Q: What does HSE06 give for the Hf_Al–Mg_Al pair in 2H-aluminium nitride (charge +1, spin 1/2, about Cs symmetry, nucleus: N with 4 Al at 1.89 to 1.90 Å, 2.89 Å from the atom with the most spin, mean of 2 alike)?
A: The nitrogen-14 hyperfine interaction tensor eigenvalue closest to zero is -0.76 MHz, the intermediate-magnitude principal value of the ¹⁴N hyperfine tensor is -0.79 MHz, the ¹⁴N HFC tensor principal value of greatest magnitude is 9.22 MHz and the core spin-polarisation contribution to the ¹⁴N Fermi contact term is -3.21 MHz.